Computed values

rev-vdW-DF2 predicts that CH3N(C)CHCH(O)N(CH)CH3 adsorbed on Co(0001) has a length of the C–O bond in the adsorbed state of 1.42 angstrom and a length of the C–H bond in the adsorbed state of 1.16 angstrom.

rev-vdW-DF2 predicts that the CH2C(O)NC adsorbate on Ni(111) has a length of the C–O bond in the adsorbed state of 1.29 angstrom.

rev-vdW-DF2 predicts that Al-terminated Al3Ti(110) slab carrying adsorbed Al(CH3CH(CH3)O)I2 has a length of the C–O bond in the adsorbed state of 1.47 angstrom and a r_max(Al–I), adsorbate-internal bonds of 2.75 angstrom.